Computed values

When Cd4ZnTe5 (Imm2) is calculated with PET-MAD-S 1.6 (machine-learned potential), the VRH shear modulus G is 14.32 GPa and the polycrystalline Young's modulus (Hill) is 38.31 GPa. When LaYRh6B2 (P4/mmm) is calculated with PBE, the VRH shear modulus G is 73.55 GPa, the polycrystalline Young's modulus (Hill) is 193.4 GPa, the C11 is 313.2 GPa, the C12 is 104.0 GPa, the C13 is 105.0 GPa and the C33 is 310.3 GPa. When CsRb3F4 (Pm-3m) is calculated with PBEsol, the VRH shear modulus G is 13.16 GPa, the polycrystalline Young's modulus (Hill) is 34.10 GPa, the maximum phonon frequency at Γ (simulation cell) is 186.1 cm⁻¹, the energy relative to the composition-weighted average of RbF and CsF in their Fm-3m forms is 11.41 meV per atom, the isotropic Poisson ratio (VRH) is 0.296 and the speed of sound (longitudinal, polycrystalline) is 3.309 km/s. We ran r²SCAN+rVV10 on Mo2WO9 (Cmmm) and found that its VRH shear modulus G is 115.4 GPa, its polycrystalline Young's modulus (Hill) is 286.3 GPa, its maximum phonon frequency at Γ (simulation cell) is 965.5 cm⁻¹, its isotropic Poisson ratio (VRH) is 0.240, its speed of sound (longitudinal, polycrystalline) is 8.341 km/s and its aggregate shear-wave velocity VS is 4.878 km/s. When BiSb3 (Fm-3m) is calculated with PBEsol, the VRH shear modulus G is 26.23 GPa, the polycrystalline Young's modulus (Hill) is 69.59 GPa, the isotropic Poisson ratio (VRH) is 0.327, the speed of sound (longitudinal, polycrystalline) is 3.403 km/s, the aggregate shear-wave velocity VS is 1.727 km/s and the ΘD (elastic) is 191.8 K. We ran PET-OMAD-S (machine-learned potential) on Ti2CuAl (Pmmm) and found that its VRH shear modulus G is 39.55 GPa and its polycrystalline Young's modulus (Hill) is 106.3 GPa. We ran MACE-MPA-0 (machine-learned potential) on Mn2FeSn (Ama2) and found that its VRH shear modulus G is 47.04 GPa and its polycrystalline Young's modulus (Hill) is 118.3 GPa. When Nb4C5 (I4/m) is calculated with PET-OMAD-S (machine-learned potential), the VRH shear modulus G is 167.3 GPa, the polycrystalline Young's modulus (Hill) is 405.4 GPa, the C11 is 477.0 GPa, the C12 is 102.5 GPa, the C13 is 88.84 GPa and the C33 is 603.9 GPa.